a Ga dangling bond (backed by three N) with Ge in place of the Ga near the interface of Al2SiO5 on GaN(0001), 0.8 Å into the GaN from interface 1, the Ga face, (0001), of GaN against Al2SiO5
functional: r2SCAN
remark: one site in one model; not checked against measurements
passivation reaction energy (negative if exothermic) exchanging atoms with Ge and α-Ga (Fermi level at mid-gap of GaN): 1.25 eV

θ-copper dialuminide, Mo at the Al position
functional: r2SCAN
remark: not checked against measurements
relaxation volume: -2.3 Å³
slope of the formation energy with tensile biaxial strain in the (001) plane: 2 meV/%
slope of the formation energy with tensile strain under uniaxial stress along [100]: 1 meV/%

amorphous SiO2 with 4.1 OH per nm², etch step (*O)2SiCl2 + HCl(g) + H2O(g) → (*O)SiCl3 + *OH + H2O(g) (HCl breaking the Si-O back bond, with H2O as the proton's relay; once the site has reacted with 1 HCl), at the Si that starts bonded to O at 1.60, O at 1.61, Cl at 2.02 and Cl at 2.04 Å, whose 1.61 Å bond breaks, 1.45 nm² cell
functional: r²SCAN+rVV10
remark: not checked against measurements; one patch of a glass that a learned potential made; one site of one small amorphous model; the surface is metastable, as it has a lower form
co-adsorption energy of both molecules before reaction (negative if bound): -1.27 eV
reaction energy (from the separated reactants to the separated products): -0.14 eV
reaction energy (from the separated reactants to the adsorbed products, before desorption): -0.70 eV
desorption energy of the gaseous product: 0.56 eV

gaseous RuMeCl3⁺, doublet, cation of: trichloro(methyl)ruthenium
functional: ωB97X-D3(BJ)
Ru-C distance: 1.998 Å
shortest Ru-Cl distance (center to ligand): 2.103 Å
longest Ru-Cl distance (center to ligand): 2.120 Å
C-Ru-Cl angle: 103 degrees
smallest Cl-Ru-Cl angle: 110 degrees
largest Cl-Ru-Cl angle: 118 degrees

silicon vacancy (V_Si) near the interface of SiO2 with (001)-oriented Si0.75Ge0.25 coherently strained to silicon, d_int = 0.6 Å in Si0.75Ge0.25 (interface #2), 1NN shell: 2 O, 2 Si
functional: HSE06
remark: one site in one model; includes a wider rearrangement of the stack; not converged with the cell's size; this method missed its lab check
effective correlation energy U (charge 0): 1.66 eV
effective correlation energy U (charge -1): -0.85 eV

tetragonal W2N (ditungsten nitride) (space group I4_1/amd, tetragonal), randomly placed Cl atoms on N sites, 6.2 defects per 100 lattice sites, i.e. 19% of the N sublattice, static lattice, directionally averaged
functional: PBEsol + Kubo-Greenwood
remark: not checked against measurements; the lattice partly rebuilt itself on relaxing; a cell changed shape, which a film might not allow; not fully relaxed
residual resistivity: 142 μΩ cm
residual resistivity per defect concentration: 23 μΩ cm per % of sites

shorted FeCAP made of (001)-oriented Pca21 Hf0.5Zr0.5O2 and Ta(110) electrodes, 8 cation planes thick, ordered alloy, bcc Ta strained to fit the film, abrupt single-domain model, polarization counted from cubic fluorite, planes counted from the interface that the polarization points away from
functional: r²SCAN+rVV10
remark: not checked against measurements
density of states at the Fermi level in cation plane 1: 0.14 per eV per cation
density of states at the Fermi level in cation plane 2: 0.0085 per eV per cation
density of states at the Fermi level in cation plane 3: 0.00053 per eV per cation
density of states at the Fermi level in cation plane 4: 5e-05 per eV per cation
density of states at the Fermi level in cation plane 5: 8.2e-05 per eV per cation
density of states at the Fermi level in cation plane 6: 0.0011 per eV per cation

the gas-phase reaction InBr3(C2H4) → InBr3 + C2H4
functional: a collision-limit estimate on r²SCAN-D4//PBE0-D3(BJ)
remark: not checked against measurements
log10 of an upper bound on the high-pressure rate constant in s⁻¹ (200 °C): 11.4
log10 of an upper bound on the high-pressure rate constant in s⁻¹ (300 °C): 12.3
log10 of an upper bound on the high-pressure rate constant in s⁻¹ (400 °C): 13.0

a-InGaZnO (In:Ga:Zn = 4:1:1), O atom (bonded to 3 In and 1 Zn; 3.95 Å from the defect) at an O vacancy holding one H (charge -1; as H on metal; the missing O was bonded to 3 In and 1 Ga; nearest metals In at 1.6 Å, In at 1.7 Å, In at 2.5 Å, In at 3.3 Å and In at 3.4 Å)
functional: r2SCAN
remark: not checked against measurements; a learned potential made the glass; it may ionize in a larger cell; metals trap two of the electrons, and in HSE06 such forms are almost never as stable as charge +1; without the cell's charged background, about 0.2 eV higher per unit of positive charge; with the core hole its sign may differ
initial-state O 1s binding-energy shift (relative to its element's mean in the defect-free film): 0.25 eV
initial-state O 1s binding-energy shift (relative to the same atom without the defect): 0.12 eV

amorphous InGaZnO4 slab bearing 6.9 OH per square nanometer of surface, band of the O-H stretch of hydrogen-bonded OH bonded to Ga and In (one mode per cell), simulation cell of 1.2 nm²
functional: rev-vdW-DF2
remark: one small patch, and a learned potential made the glass
mean length of the stretching bonds: 0.996 Å

fragmentation of gaseous RuOCl2⁺ to RuOCl⁺ and a neutral Cl atom
functional: ωB97M-V//ωB97X-D3(BJ)
remark: not checked against measurements
dissociation energy at 0 K: 2.52 eV

indium gallium oxide (amorphous, 1 In per 5 Ga), O atom (bonded to 2 In and 2 Ga; 2.69 Å from the defect) at interstitial H (charge -1; as H on metal; nearest metals Ga at 1.7 Å, In at 2.3 Å, Ga at 2.5 Å, In at 2.8 Å and In at 3.1 Å)
functional: r2SCAN
remark: not checked against measurements; a learned potential made the glass; usually not the lowest form at this charge; without the cell's charged background, about 0.2 eV higher per unit of positive charge; with the core hole its sign may differ
initial-state O 1s binding-energy shift (relative to its element's mean in the defect-free film): -0.15 eV
initial-state O 1s binding-energy shift (relative to the same atom without the defect): -0.33 eV

Rh(CH2CHCH2)* on the Si-terminated RhSi(011) surface (MnP structure type, axes b < a < c)
functional: rev-vdW-DF2
net Bader charge on the adsorbate: -0.38 e
work function change on adsorption (one adsorbate per 1.58 nm²): -0.26 eV
highest harmonic wavenumber of the adsorbate: 3120 cm-1

homogeneous gas reaction SiHCl3 + SiF2 → SiHF2SiCl3 (bond insertion)
functional: PBE0-D3(BJ)//ωB97X-D3(BJ)
reaction enthalpy at 298 K: -131.0 kJ/mol

Sr + Ir system (two neutral atoms in free space), lowest-lying state found, central collision (b = 0), energy in the centre-of-mass frame
functional: scalar-relativistic PBE0
remark: not checked against measurements; lacks spin-orbit coupling, which matters here
distance of closest approach (at 1 eV): 1.829 Å
distance of closest approach (at 3 eV): 1.744 Å
distance of closest approach (at 10 eV): 1.598 Å
distance of closest approach (at 30 eV): 1.412 Å
distance of closest approach (at 100 eV): 1.172 Å

wurtzite GaN (space group P63mc), Zn on Ga's site, in its lowest form at each charge
functional: HSE06
remark: not checked against measurements
transition level above the valence band top at a hydrostatic volume change of -1.5% (0/-1): 0.380 eV
transition level above the valence band top at a hydrostatic volume change of +1.5% (0/-1): 0.386 eV
transition level above the valence band top at -2% biaxial strain in the (001) plane (0/-1): 0.382 eV
transition level above the valence band top at +2% biaxial strain in the (001) plane (0/-1): 0.293 eV
transition level above the valence band top at -1% strain under uniaxial stress along [100] in the most favourable orientation (0/-1): 0.365 eV
transition level above the valence band top at +1% strain under uniaxial stress along [100] in the most favourable orientation (0/-1): 0.377 eV

Si (silicon), substitutional Nb, charge 0, spin 1/2, about D2d symmetry, nucleus: Si with 4 Si at 2.35 to 2.36 Å, 3.84 Å from the atom with the most spin, mean of 4 alike
functional: DD-PBE0 on HSE06 geometries
net spin on the atom (in its Voronoi cell): 0.000 electrons

hexagonal La2O3 (space group P-3m1), C on La's site, charge +3, spin 1, about C1 symmetry, nucleus: La with 7 O at 2.29 to 2.71 Å, 6.38 Å from the atom with the most spin
functional: PBEsol on HSE06 geometries
remark: a lower, rearranged state exists; not fully relaxed; the isotropic part lacks core polarization
isotropic ¹³⁹La hyperfine coupling a: -11.3 MHz
axial ¹³⁹La hyperfine coupling b (A∥ = a + 2b): 17.5 MHz

formation of SiH2N(C(CH3)(NCH(CH3)2))(CH(CH3)2)* and H* from SiH3N(C(CH3)(NCH(CH3)2))(CH(CH3)2)* on the CoSi2(111) surface terminated by Si atoms
functional: harmonic transition-state theory on r²SCAN+rVV10//rev-vdW-DF2
remark: the same calculation in rev-vdW-DF2 missed its lab check on barriers
log10 of the forward rate constant in s⁻¹ (200 °C): 9.2
log10 of the forward rate constant in s⁻¹ (300 °C): 9.7
log10 of the forward rate constant in s⁻¹ (400 °C): 10.0
log10 of the backward rate constant in s⁻¹ (300 °C, per site at unit coverages): -4.9
log10 of the reaction probability per collision from the gas (300 °C): -0.4

[Ga(C2H4NO2)(OH)(H2O)3]+ in aqueous media, octahedral, singlet, ligand bound by 1 amine N and 1 carboxyl O; ligand, in any protonation state: glycinate
functional: B3LYP-D4/C-PCM with no outer waters
highest harmonic wavenumber: 3818 cm-1

bare Ru(0001), surface Ru atom (bonded to 9 Ru, and to N of the adsorbate; 0.1 Å above the adsorbate-free surface's top heavy atom; one of 2 alike) beside intact adsorbed Sn(NMe2)4, coverage 0.99 per nm²
functional: PBEsol ΔSCF on r²SCAN+rVV10 geometries
remark: its lab check passed, but had no case like this; partly dissociated, with a bond stretched by over 18%; at best metastable, as a reacted form is lower
core-level Ru 3d5/2 binding energy (from the Fermi level, calibrated to one measured line): 279.88 eV
core-level Ru 3d5/2 binding-energy shift (relative to the substrate's own line): -0.11 eV

polar o-phase of HfO2 (space group Pca2_1) doped with W at 6.25% of cation sites and charge-balanced by vacancies on 3.12% of cation sites, zero stress, one Hf29W2O64 SQS supercell, best unconstrained minimum-energy path found for switching 32 f.u.
functional: HSE06 on r²SCAN+rVV10 geometries
remark: not checked against measurements
switching barrier: 42.0 meV per formula unit

pristine copper (111) substrate, N atom (bonded to 2 H and C, and to Cu of the surface) of intact adsorbed BuNH2, areal coverage of 1.14 per square nanometer
functional: PBEsol ΔSCF on r²SCAN+rVV10 geometries
remark: its lab check passed, but had no case like this
core-level N 1s binding energy (from the Fermi level, calibrated to one measured line): 399.74 eV

wurtzite GaN with Zn on 25% of the cation sites and Si on 25% of the cation sites, stress-free, one quasi-random Ga24Zn12Si12N48 cell
functional: LDA
remark: not checked against measurements
static permittivity perpendicular to c (at fixed strain): 10.28
static permittivity along c (at fixed strain): 10.99

the reaction CH* → C* + H* on Ir(111)
functional: rev-vdW-DF2
C-H distance in the transition state (breaking bond): 1.53 Å
magnitude of the transition state's imaginary frequency (rigid slab): 939 cm-1
net Bader charge on the adsorbate in the transition state: -0.39 e
zero-point correction to the forward barrier: -0.13 eV

intermediate in the gas-phase ligand-exchange reaction Ga(CH3)3 + AlH3 → GaH(CH3)2 + AlH2(CH3), spin multiplicity 1, containing both the breaking and the forming bonds
functional: ωB97X-D3(BJ)
entropy at 298 K and 1 bar relative to the separated reactants: -150.1 J/(mol K)
Ga-Al distance (additional bond between the two reactants): 2.57 Å
Ga-Al Mayer bond order (additional bond between the two reactants): 0.28
total Hirshfeld charge on the first reactant's atoms: 0.10 e

gas-phase ion-pair formation e⁻ + Si(OH)3(OMe) → Si(OH)3⁺ + OCH3⁻ + e⁻
functional: B2GP-PLYP-D3(BJ)//ωB97X-D3(BJ)
remark: not checked against measurements
thermochemical threshold energy at 0 K: 10.48 eV

*Rh(PF3)2 + *AlH3Cl → *RhH(PF3)2 + *AlH2Cl on the mixed Al/Rh-terminated RhAl(110) surface
functional: harmonic transition-state theory on RPBE//rev-vdW-DF2
remark: only an estimate, as no saddle converged
log10 of the forward rate constant in s⁻¹ (200 °C, per site at unit coverages): -8.9
log10 of the forward rate constant in s⁻¹ (300 °C, per site at unit coverages): -5.1
log10 of the forward rate constant in s⁻¹ (400 °C, per site at unit coverages): -2.4
log10 of the backward rate constant in s⁻¹ (300 °C, per site at unit coverages): -9.1

amorphous Al2O3 surface bearing 7.2 OH groups per nm², reaction [C2H5O]* + Hf(NMe2)4 → NMe2* + [C2H5O]Hf(NMe2)3 (Hf(NMe2)4 = tetrakis(dimethylamido)hafnium) at a full inhibitor layer of ethanol (bound by EtOH + OH* → C2H5O* + H2O; 5.4 per nm²), 10 Pa gas pressure, 1.11 nm² cell
functional: transition-state theory on HSE06-D3(BJ)//r²SCAN+rVV10
remark: not checked against measurements; from a constrained structure, not a true saddle; one patch of a glass that a learned potential made; the products lie above the transition state; the slab has a lower form; with estimated vibrations
Arrhenius activation energy of the reaction from the adsorbed state (250 °C): 1.21 eV
log10 of the rate constant of the reaction from the adsorbed state in s⁻¹ (250 °C): -1.8
log10 of the reaction probability per collision (250 °C): -14.3

an N vacancy near the interface of Al2O3 on GaN(0001), 4.1 Å into the GaN from interface 1, the Ga face, (0001), of GaN against Al2O3, at a site bonded to 4 Ga
functional: r2SCAN
remark: one site in one model; the same calculation in HSE06 missed its lab check
transition level above valence band of GaN (+1/0): 2.29 eV

gas-phase electron-impact dissociative ionization PtCl2(CO) + e⁻ → CO⁺ + PtCl2 + 2e⁻
functional: r²SCAN-D4//ωB97X-D3(BJ)
remark: not checked against measurements
thermochemical threshold energy at 0 K: 15.60 eV

monoclinic YAl3N4 (space group Cm, monoclinic), C at the Y position, alloy with an ordered atomic arrangement
functional: HSE06
remark: this method missed its lab check
highest stable charge: 1 e
lowest stable charge: -1 e